Calculated properties

According to r2SCAN, monoclinic Ca$_6$SeS$_4$ [C2/m, monoclinic] (remark: doubtful) has an orientationally averaged effective hole mass (harmonic average) of 1.857 m_0.
According to PBEsol, tetragonal Sc$_2$CuGa [P4/mmm, tetragonal] has a ρ$_{0λ}$ within the basal plane of 10.87 10⁻¹⁶ Ω m², a c-axis resistivity–mean free path product of 11.32 10⁻¹⁶ Ω m², a ν$_{VRH}$ of 0.287, a v$_L$ (polycrystal) of 5.387 km/s, a v$_t$ (polycrystal) of 2.943 km/s and an elastic Debye temperature θ$_D$ of 376.7 K.